crystal & symmetry & system & theory & result \\
\hline
VCoGe & P63/mmc & - & PBEsol & lowest q = 0 optical phonon frequency ν$_{opt}$ (minus sign if imaginary) 95.48 1/cm \\
tetragonal WSi2 & I4/mmm & - & PBE & lowest q = 0 optical phonon frequency ν$_{opt}$ (minus sign if imaginary) 252.8 1/cm \\
GaInScN$_{3}$ & P3m1, trigonal & uniaxial ε_[1$\bar{1}$00] = +2.25%, ε$_{⊥}$ = 0 & PBE & lowest q = 0 optical phonon frequency ν$_{opt}$ (minus sign if imaginary) 89.71 1/cm \\
ordered Sc$_{0.25}$Ga$_{0.25}$Al$_{0.5}$N & P$\bar{4}$2m, tetragonal & - & PBEsol & lowest q = 0 optical phonon frequency ν$_{opt}$ (minus sign if imaginary) 206.7 1/cm; average electronic part of the relative permittivity 5.706 \\